DFT results

rev-vdW-DF2 predicts that the elementary step CH2CH* → C2H2* + H* on the Si-terminated (210) surface of HfSi (cell with b < c < a) (remark: this method missed its lab check) has an Ea from the adsorbed reactant of 1.01 eV.
rev-vdW-DF2 gives the reaction MoO2(acac)2* → MoO2(CH3C(O)CC(CH3)O)(acac)* + H* on Mo(110) precovered with 4.6 NH per nm² (1.75 nm² cell, acac: acetylacetonate) (remark: this method missed its lab check on clean surfaces' barriers) an Ea from the adsorbed reactant of 0.63 eV, a saddle-point energy with respect to the gaseous reactant of -4.87 eV and a TS energy shift, covered minus clean surface, gas-referenced of 0.54 eV.